- MgLa2YO [P4/mmm, #123], neutral Mg antisite on the La site, 30-atom supercell, referenced to the pure elements: PET-MAD-S 1.6 (machine-learned potential) defect formation energy 0.81 eV
- K5AuI4 [I4/mmm], neutral K vacancy (next to 4 Au and 2 I), 30-atom cell, from the pure elements: DFT-PBEsol defect formation energy 3.68 eV
- NaSO2Br [P21/m, #11], neutral Na vacancy, 30-atom supercell, referenced to the pure elements: DFT-PBEsol defect formation energy 4.11 eV
- Ag4GaSn [C2/m, #12], neutral Ag vacancy (next to 7 Ag, 1 Ga and 4 Sn), 24-atom supercell, referenced to the pure elements: DFT-HSE06 (remark: doubtful: it includes the strain energy of another functional's geometry) defect formation energy 0.29 eV